Simulation summary

[PBE0] InGaAl2O6 [Cm]: calculated widest gap in the density of states around E_F = 5.260 eV, calculated energy gap between occupied and unoccupied states = 5.260 eV
[vdW-DF-C09] hexagonal NTa(10-10) [P6_3/mmc], 7.5-Å-thick slab: WF = 4.07 eV; vs measured: NTa (phase not stated): work function = 4.3 eV (film, approximate, gate metal)
[GGA-PBEsol] 2H-CGe(10-10), H-terminated 11.2 Å slab: conduction band minimum below the vacuum level = 1.87 eV
[PBE+D3] trigonal ordered Mg0.5Zn0.5O(11-20) [P3m1], 6.6-Å-thick slab (remark: doubtful: it includes the strain energy of another functional's geometry): γ_surf = 1.56 J/m^2
[SCAN] rhombohedral ordered ZnSe0.8Te0.2(11-20) [R3m], 8.0-Å-thick slab: calculated band gap = 2.31 eV
[GGA-PBE] LiI [Fm-3m], (110) surface, 4.3 Å film: valence band maximum below the vacuum level = 6.11 eV; vs measured: LiI (Fm-3m): ionisation energy = 7.3 eV (photoemission threshold)
[GGA-PBEsol] orthorhombic NbSi4W [Cmmm]: a = 4.566 angstrom, b-axis lattice constant = 7.987 angstrom, lattice parameter c = 4.566 angstrom
[SevenNet-0 (machine-learned potential)] tetragonal ordered Sn0.25Si0.25Ge0.5 [P-4m2], substitutional C on the Ge site, 1 in every 16 substituted: substitution energy E_sub = 1.95 eV
[GGA-PBEsol] chalcopyrite CuInTe2(110), 6.5-Å-thick slab: γ_surf = 0.36 J/m^2
[rVV10] orthorhombic ordered GeS0.5Se0.5 [Pmc2_1], two-dimensional crystal, 1L: cleavage energy E_cl = 0.51 J/m^2
[MACE-MPA-0 (machine-learned potential)] orthorhombic Co2RuSi3V3(100) [Imm2], 5.8-Å-thick slab: γ_surf = 1.56 J/m^2
[GGA-PBE] rhombohedral GaMgO4Sc(11-20) [R3m], 8.3-Å-thick slab: valence band maximum below the vacuum level = 5.76 eV